monoclinic lutetium magnesium fluoride (LuMgF5) [C2/c] was studied in DFT (r2SCAN), where its calculated smallest direct gap equals 7.30 eV. Within r²SCAN+rVV10, KGeBr3 [Pna21] is found to have a pressure derivative of the average refractive index (dn/dP) of 117.31 10⁻³ per GPa, a largest stress-optical coefficient of 100.43 per TPa, a highest AO figure of merit for longitudinal acoustic waves of 386.28 10⁻¹⁵ s³/kg and a largest Brillouin scattering figure of merit n⁷p²/ρv of 4845 10⁻⁹ m² s/kg.